Computed values

r²SCAN run on TaN [Fm-3m], in tension along [100], other stresses relaxed (remark: in r2SCAN the structure is unstable, or nearly so, even before it's strained) finished: lateral strain normal to both the tensile axis and [010] at 1% elongation = -0.2 %, lateral strain normal to both the tensile axis and [010] at 2.5% elongation = -0.4 %, lateral strain normal to both the tensile axis and [010] at 5% elongation = -0.9 %, lateral strain normal to both the tensile axis and [010] at 7.5% elongation = -1.4 %, lateral strain normal to both the tensile axis and [010] at 10% elongation = -1.8 %, lateral strain normal to both the tensile axis and [010] at 11.6% elongation = -2.1 %
HSE06-D3//r2SCAN+rVV10 run on BuSH adsorbed on amorphous HfO2 with 6.7 OH per nm², not dissociated, surface concentration 0.84E14 cm-2 (remark: not checked against measurements; one small patch, and a learned potential made the glass) finished: electronic adsorption energy ΔE_ads, exothermic negative = -1.24 eV
rev-vdW-DF2 run on star-C4 adsorbed on Ru(10-15), star-C4: three bare carbon atoms around a fourth (remark: this method missed its lab check) finished: formation energy referenced to gas-phase CH4 and H2 = 6.04 eV
r2SCAN+rVV10 run on cubic zinc-blende GaN with 4.17% of the cations substituted by Zn and 4.17% by Hf, stress-free, Ga44Zn2Hf2N48 SQS supercell, one configuration finished: unit-cell volume per cation site = 22.97 Å3
r²SCAN run on amorphous-phase InGaZnO4, In atom (bonded to 5 O; 3.40 Å from the defect) at interstitial H (charge -1; as H on metal; nearest metals Zn at 1.8 Å, In at 2.0 Å, Ga at 2.8 Å, Ga at 3.1 Å and In at 3.2 Å) (remark: not checked against measurements; a learned potential made the glass; usually not the lowest form at this charge; without the cell's charged background, about 0.2 eV higher per unit of positive charge; with the core hole its sign may differ) finished: initial-state In 1s core-level binding energy shift relative to the In average in the defect-free film = -0.28 eV, initial-state In 1s core-level shift (CLS) from the same atom's binding energy in the pristine structure = 0.13 eV
LDA run on Sr-substituted m-phase HfO2 (P21/c) with a Sr cation fraction of 9.38% and a compensating O-vacancy fraction of 4.69%, stress-free, Hf29Sr3O61 SQS supercell, one configuration (remark: not checked against measurements) finished: mean electronic dielectric constant = 4.79
r2SCAN-D4/SMD//B3LYP-D4 run on the aqueous cleavage of the Si-O bond of Si(CH3)(OH)2-OSiH3 (a cluster model of a low-k organosilicate) by H2PO4⁻, 3 further explicit waters, etchant at 1 mol/L, associative path (remark: this method missed its lab check; the change with temperature is unreliable) finished: log10 of the reaction rate per bond in 1/s from the Eyring equation at 80 °C with 1 M etchant = 1.6, log10 of the reaction rate per bond in 1/s from the Eyring equation at 160 °C with 1 M etchant = 1.9
r2SCAN+rVV10 run on Si at the coincidence interface of Ir(111) with two sheets of graphene, one solute per 0.83 nm² of interface, 13:16 surface-cell match, rotation angle 13.9°, graphene under -0.5% and -0.5% in-plane strain (remark: not checked against measurements; an idealized interface, with no sites tried inside the graphene) finished: minimum segregation energy over all sites, relative to a substitutional site in bulk Ir (negative if bound) = -0.88 eV
B3LYP-D4/C-PCM with no outer waters run on water-solvated [Ta(C3H2O4)(C3H3O4)(OH)2(H2O)] complex, distorted octahedral, singlet, ligand bound by 3 carboxyl O, protonated at carboxyl O; ligand, in any protonation state: malonate finished: shortest tantalum–carboxyl oxygen bond length = 1.999 Å, longest Ta–O(carboxyl) bond length = 2.026 Å, bond distance between tantalum and the hydroxyl oxygen = 1.885 Å, Ta–O(H2O) bond length = 2.269 Å
ωB97M-V//ωB97X-D3(BJ) run on Br⁻ + Pt channel in DEA to gaseous PtBr (remark: not checked against measurements; a ground state's spin is unsure) finished: thermochemical onset at 0 K = -0.34 eV
PBEsol run on anatase-phase TiO2 in which 2 Y and 1 W replace Ti atoms in a cell of 8 formula units, relaxed to zero stress, lowest-energy configuration sampled, SG P1, axes as in ideal anatase, a ≤ b (remark: not checked against measurements; the anatase cell is partly reconstructed; includes local shifts around the defects) finished: average polar displacement of Ti along a = 0.003 Å, average polar displacement of Ti along b = 0.117 Å, average c-axis polar displacement of titanium atoms = 0.010 Å
RPBE//r2SCAN+rVV10 run on α-cristobalite SiO2(101) with 4.9 Q3 silanols (single Si-OH) per nm², reaction O-Hf(NEt2)3* → O-Hf(NEt2)(NEtCHMe)* + HNEt2 (hydrogen transfer between ligands; following O-H* + Hf(NEt2)4 → O-Hf(NEt2)3* + HNEt2; the grafted Hf is bonded to one O and one OH of the surface), lateral cell area of 1.63 nm² (remark: not checked against measurements) finished: reaction energy to the separated products at the best site found = 0.91 eV
r2SCAN on HSE06 geometries run on zinc-blende SiGe [F-43m], P on Si's site next to interstitial H, an ordered alloy, charge +1, spin 1/2, about C3v symmetry, nucleus: P with 1 H at 1.50 Å and 3 Ge at 2.37 to 2.38 Å, part of the defect, 3.35 Å from the atom with the most spin (remark: this charge is never the stable one; the isotropic part lacks core polarization) finished: ³¹P Fermi contact hyperfine constant = 419 MHz, anisotropic part of the ³¹P hyperfine tensor, (A∥ − a_iso)/2 = 79.1 MHz
r2SCAN+rVV10 on rescaled rev-vdW-DF2 geometries run on O in place of one Rh atom 0.7 Å below the stepped Rh(211) surface, O relaxes off the site (remark: the same calculation in rev-vdW-DF2 missed its lab check on pure metals; the slab may have a lower magnetic state; metastable, as the impurity lies lower away from the site) finished: substitution energy ΔE_sub (O reservoir: H2O gas minus H2, Rh reservoir: solid Rh) = 1.82 eV, E_segr from a like site at 4.5 Å depth to this site (negative if exothermic) = -1.81 eV
collision theory for hard spheres 5 Å across run on gas-phase oxidative addition Ir(MeCp) + SiH2Cl2 → Ir(SiH2Cl)(MeCp)Cl (remark: not checked against measurements; no saddle was found, and the real rate may be far lower; needs a change of spin, so may be far slower; may be far slower at low pressure) finished: common logarithm of an upper bound on the second-order rate constant in cm³/molecule/s (100 °C, singlet reaction path, infinite-pressure limit) = -9.6, common logarithm of an upper bound on the second-order rate constant in cm³/molecule/s (200 °C, singlet reaction path, infinite-pressure limit) = -9.5, common logarithm of an upper bound on the second-order rate constant in cm³/molecule/s (300 °C, singlet reaction path, infinite-pressure limit) = -9.5, common logarithm of an upper bound on the second-order rate constant in cm³/molecule/s (400 °C, singlet reaction path, infinite-pressure limit) = -9.5
harmonic transition-state theory on rev-vdW-DF2 run on splitting of chemisorbed SiHF2 into adsorbed SiF2 and a hydrogen adatom on Si-terminated MoSi2(112) with the tetragonal structure (remark: this method missed its lab check on barriers; no saddle, as the path falls straight to the products) finished: base-10 logarithm of the forward reaction rate constant in s⁻¹ at 200 °C = 8.3, base-10 logarithm of the forward reaction rate constant in s⁻¹ at 300 °C = 9.0, base-10 logarithm of the forward reaction rate constant in s⁻¹ at 400 °C = 9.4, common logarithm of the rate constant of the back reaction in s⁻¹ per site, at 300 °C and unit coverages = 7.8